Calculated properties

| Formula | Symmetry | Case | Functional | Result |
|---|---|---|---|---|
| AuFeZn | #129 | (100) facet, 11.8 Å thick film | DFT-r2SCAN | electronic DOS in a window of about ±0.2 eV centered on the Fermi energy 0.454 states/eV per atom; spin polarization near E_F -34.18 %; maximum spin magnetic moment on a single atom 3.118 μ_B |
| NbSn2PtTe7Se | Pm | - | rev-vdW-DF2 | V/N 28.9 Å³ per atom |
| As5Ga4In | #8 | (010) facet, 4.1 Å thick film | DFT-r2SCAN | ionization potential 5.44 eV |
| YPt2Ge | Pnma | - | DFT-r2SCAN | lattice constant a 7.354 Å; length of lattice vector b 7.053 Å; c-axis length 5.621 Å; ρ_calc 12.57 g cm⁻³; nearest-neighbor distance averaged over all atoms 2.633 Å; shortest interatomic contact 2.513 Å |